Calculated properties

Fr4AuCl3 (space group Cmmm), neutral Cl vacancy (site 2 of 2), 32-atom cell, from the pure elements by r2SCAN+rVV10 (remark: doubtful: it includes the strain energy of another functional's geometry) => defect formation energy 4.56 eV
ZrRhAl2 (space group P4/mmm), neutral Zr interstitial, 32-atom cell, from the pure elements by DFT-PBEsol => defect formation energy 4.65 eV
Cd5SSe3Te (space group Cm), neutral S antisite on the Se site (site 2 of 3), 30-atom cell, from the pure elements by mBEEF (remark: doubtful: it includes the strain energy of another functional's geometry) => defect formation energy -0.10 eV
ScAuGa (space group P-6m2), neutral Au antisite on the Sc site (site 2 of 2), 36-atom cell, from the pure elements by DFT-PBEsol => defect formation energy 2.07 eV
Pb3Mn3P2TeO14 (space group P321), neutral Pb vacancy, 46-atom cell, from the pure elements by DFT (r2SCAN) (remark: not the ground state) => defect formation energy 2.54 eV
SnGe6Si (space group Amm2), neutral Ge antisite on the Si site, 32-atom cell, from the pure elements by DFT (LDA) (remark: doubtful: it includes the strain energy of another functional's geometry) => defect formation energy -0.08 eV
Sc3PdCu8 (space group P3m1), neutral Pd antisite on the Cu site (site 3 of 4), 36-atom cell, from the pure elements by DFT (r2SCAN) => defect formation energy -0.79 eV
MnGa2S2Se2 (space group P1), neutral Se antisite on the S site (site 1 of 2), 35-atom cell, from the pure elements by DFT-PBEsol => defect formation energy 0.29 eV
Mg2IrAl3 (space group R-3m), neutral Mg antisite on the Al site, 24-atom cell, from the pure elements by DFT (r2SCAN) => defect formation energy 0.51 eV
In5P3Sb2 (space group C2), neutral P antisite on the Sb site, 40-atom cell, from the pure elements by AM05 (remark: doubtful: it includes the strain energy of another functional's geometry) => defect formation energy -0.16 eV
Mg2Pt4AlSi3 (space group P-4m2), neutral Pt antisite on the Si site (8-fold site), 40-atom cell, from the pure elements by optB86b-vdW (remark: doubtful: it includes the strain energy of another functional's geometry) => defect formation energy -0.92 eV
Ti2PdAl8 (space group P4/mmm), neutral Al vacancy (site 1 of 3), 44-atom cell, from the pure elements by SevenNet-l3i5 (machine-learned potential) => defect formation energy 1.43 eV
Mg5ZnO6 (space group P-3m1), neutral O vacancy (site 1 of 3), 48-atom cell, from the pure elements by hybrid DFT (HSE06) (remark: doubtful: it includes the strain energy of another functional's geometry) => defect formation energy 6.97 eV
Sn2GeSi (space group Pm), neutral Sn vacancy (site 3 of 6), 24-atom cell, from the pure elements by DFT (r2SCAN) => defect formation energy 1.86 eV
YSc5InN7 (space group R3m), neutral Sc vacancy (site 4 of 5), 42-atom cell, from the pure elements by DFT (r2SCAN) => defect formation energy 10.25 eV
Sc2RhZn (space group Fm-3m), neutral Sc-on-Zn antisite, 32-atom cell, from the pure elements by hybrid DFT (HSE06) (remark: doubtful: it includes the strain energy of another functional's geometry) => defect formation energy 1.71 eV